First-principles data

crystal & space group & case & method & remark & result \\
\hline
bare Rh(111) & - & surface Rh atom (bonded to 9 Rh, and to N of the adsorbate; 0.1 Å above the adsorbate-free surface's top heavy atom) beside intact adsorbed pyridine, coverage 1.01 per nm² & r2SCAN on r2SCAN+rVV10 geometries & - & initial-state Bader charge of Rh (no core hole) 0.14 e; q$_{Bader}$(Rh) with the core hole (hole charge included) 0.01 e \\
amorphous HfO$_{2}$ surface bearing 6.7 OH groups per nm² & - & reaction ZrCp(NMe2)3 → Zr(C5H5)(NMe2)2* + NMe2* (ZrCp(NMe2)3 = (cyclopentadienyl)tris(dimethylamido)zirconium), surface cell area 1.19 nm² & r2SCAN+rVV10 & not checked against measurements; one patch of a glass that a learned potential made & energy of the adsorbed products relative to the separated reactants -0.51 eV \\
dissociative electron attachment to gas-phase MoBr$_{2}$(CO)$_{2}$ producing MoBr$_{2}$(CO)⁻ and CO & - & - & PBE0-D3(BJ)//ωB97X-D3(BJ) & not checked against measurements & thermodynamic energy threshold E$_{thr}$ at 0 K -0.60 eV \\
N-covered fcc Cu(100), 4.9 N atoms nm⁻², random deposition followed by annealing & - & arithmetic mean, n = 2 samples, simulation cell 102 Å² in area & PBEsol + Boltzmann transport & the same calculation in r2SCAN missed its lab check; some of the deposited atoms didn't stay & fraction of drift momentum lost in surface scattering, 1 - p (0 if specular) 0.654; one surface's contribution to (ρ − ρ$_{0}$)d in a thick film 7.51 μΩ cm nm \\
O interstitial in amorphous Ga-Zn-O (Ga:Zn = 1:5) & - & charge -1, with O bonded to Zn at 1.89 Å, Zn at 2.04 Å, Zn at 2.05 Å, Zn at 2.26 Å & r2SCAN meta-GGA & a learned potential made the glass & Bader partial charge on that oxygen -1.15 e \\
an isolated pair of neutral Cu and Bi atoms & - & lowest electronic state found, relative to the separate atoms & scalar-relativistic MP2 & not checked against measurements & interaction energy ΔE$_{int}$ at 0.8 Å 520.8 eV; interaction energy ΔE$_{int}$ at 0.9 Å 322.9 eV; interaction energy ΔE$_{int}$ at 1 Å 201.8 eV \\
cubic BAs & F-43m & vacancy of B next to interstitial H, in its lowest form at each charge & HSE06 hybrid DFT & not checked against measurements & lowest principal elastic dipole moment at charge 0 (positive sign: defect expands the lattice) 0.4 eV; middle principal value of the elastic dipole tensor P$_{ij}$ at q = 0 (positive = expands the crystal) 0.4 eV; largest principal value of the elastic dipole tensor in charge state 0 (positive for lattice expansion) 8.5 eV \\
O/TiN(111) (1 ML in bulk-continuation N sites, 1/3 of the O present as OH) & - & surface O atom (bonded to 3 Ti; accepting an H bond from N; 0.1 Å below the adsorbate-free surface's top heavy atom) beside reacted NEt3 (turned into C6H16N (with H from the slab, with no bond to the surface)), surface concentration Γ = 1.08 nm⁻² & PBEsol ΔSCF on r2SCAN+rVV10 geometries & its lab check passed, but had no case like this; an idealized termination; other products may be lower; the hole is probably overscreened in this small cell & binding energy E$_{b}$ of the oxygen 1s level with respect to the Fermi energy after calibration to one experimental line 530.55 eV \\